DFT results

* wurtzite GaN [P63mc], Mn on Ga's site next to a vacancy of N, charge 0, spin 5/2, about Cs symmetry, nucleus: N with 4 Ga at 1.94 to 1.97 Å, 3.16 Å from the atom with the most spin: DD-PBE0 on HSE06 geometries ¹⁴N isotropic hyperfine coupling constant 1.72 MHz, dipolar hyperfine coupling T of ¹⁴N (A∥ = A_iso + 2T) 0.36 MHz, ¹⁴N NQCC 0.73 MHz, ∫(ρ↑ − ρ↓) dV over the atom's Voronoi cell 0.027 electrons
* beta-N4Si3, Ir_{i} center, charge +1, spin 1, about S6 symmetry, nucleus: N with 3 Si at 1.73 to 1.74 Å, 3.29 Å from the atom with the most spin, mean of 6 alike: r2SCAN on HSE06 geometries (remark: in a test radical the isotropic part was over 25% off the all-electron value) ¹⁴N isotropic hyperfine coupling constant -0.44 MHz, dipolar hyperfine coupling T of ¹⁴N (A∥ = A_iso + 2T) 0.09 MHz
* wurtzite AlN, nearest-neighbor Vac_{N}–Sc_{Al} pair, charge -1, spin 1, about Cs symmetry, nucleus: N with 4 Al at 1.90 to 1.93 Å, 2.95 Å from the atom with the most spin: HSE06 ¹⁴N isotropic hyperfine coupling constant 12.3 MHz, dipolar hyperfine coupling T of ¹⁴N (A∥ = A_iso + 2T) 1.09 MHz, ¹⁴N NQCC 0.33 MHz, asymmetry parameter η 0.01, ∫(ρ↑ − ρ↓) dV over the atom's Voronoi cell 0.058 electrons, l = 0 projected spin population in the atom's PAW sphere 0.008 electrons
* h-BN [No. 194], nearest-neighbor Vac_{B}–N_{B} pair, at the measured lattice, charge +1, spin 1, about C2v symmetry, nucleus: N with 2 N at 1.36 to 1.39 Å, part of the defect and with the most spin, mean of 2 alike: HSE06 ¹⁴N isotropic hyperfine coupling constant 18.4 MHz, dipolar hyperfine coupling T of ¹⁴N (A∥ = A_iso + 2T) 18.2 MHz, ¹⁴N NQCC 4.45 MHz, asymmetry parameter η 0.15, ∫(ρ↑ − ρ↓) dV over the atom's Voronoi cell 0.616 electrons, l = 0 projected spin population in the atom's PAW sphere 0.021 electrons